DFT results

Formula; Space group; Functional; Result
Al₃Co₂O₈Sc; R3̄m; r2SCAN+U; V/N 10.1 Å³ per atom
O₈SnSr₆; Fm3̄m; DFT-r2SCAN; computed E_gap 2.91 eV